Simulation summary

We ran DFT (LDA) on a neutral vacant Hf site in trigonal HfTiSe₄ [P-3m1, No. 164] (24-site supercell) and found that its DOS near E_F (about ±0.4 eV) is 0.538 states/eV per atom.
We ran DFT-PBEsol on the (001) surface of orthorhombic NiGe [Pnma] (11.5 Å film) and found that its DOS near E_F (about ±0.2 eV) is 0.458 states/eV per atom.
When a neutral Ga vacancy (6-fold site) in GaAlO3 [Cm] (30-atom cell, from the pure elements) is calculated with PET-OMat-S (machine-learned potential), the defect formation enthalpy ΔH_f is 9.1 eV.
When rhombohedral Cd₃ZnTeSe₃ [R3m, No. 160] is calculated with DFT-PBEsol, the m_h* (harmonic average over directions) is 0.169 m_e, the Voigt–Reuss–Hill shear modulus is 15.52 GPa, the modulus of elasticity (Hill average) is 42.39 GPa, the max. Γ phonon freq. (computed cell) is 203.2 cm^-1, the mixing enthalpy with respect to P-43m Cd₃ZnSe₄ and P-43m Cd₃ZnTe₄ is 11.87 meV atom⁻¹ and the ν_VRH is 0.366.
When a sheet of CrSiTe3 is calculated with WC, the electron affinity χ is 4.5 eV.
We ran rev-vdW-DF2 on a P substitutional (site 1 of 2) in graphite (carbon) [P6₃/mmc, No. 194] (1 out of 36) and found that its substitutional energy is 3.4 eV.
We ran DFT-PBEsol on hexagonal AuScO₂ (10-10) [P6₃/mmc, No. 194] (8.4 Å thick) and found that its ionization potential is 5.1 eV.
We ran DFT-PBEsol on a B-for-Si substitution (site 1 of 15) in trigonal GeSi₁₅ [P3m1, No. 156] (1 out of 45) and found that its lattice parameter a is 3.810 Å, its cell parameter along the c axis is 25.27 Å, its mean dopant–neighbour distance over the 4 closest atoms is 2.067 Å and its atomic volume change ΔΩ/Ω_0 is -1.961 %.
We ran DFT (LDA) on tetragonal lithium orthoantimonate (100) [I4/mmm, No. 139] (8.3 Å thick) (remark: doubtful: it includes the strain energy of another functional's geometry) and found that its surface formation energy is 0.8 J m-2.
When rhombohedral BiSbSeTe₂ [R3m, No. 160] is calculated with PET-MAD-S 1.6+D3(BJ) (machine-learned potential), the enthalpy of formation is -0.3 eV atom⁻¹.
We ran revPBE on wurtzite gallium mononitride [P6₃mc, No. 186] (remark: doubtful: it includes the strain energy of another functional's geometry) and found that its enthalpy of formation is -0.5 eV atom⁻¹. Experimentally, GaN (P63mc) has a formation enthalpy of -37.7 kcal/mol (N2 equilibrium pressure).
We ran DFT-PBE on As substituting for Se in a sheet of SnSSe (8.33% As) and found that its cell spin magnetic moment is 1 Bohr magnetons and its maximum local spin moment is 0.147 Bohr magnetons.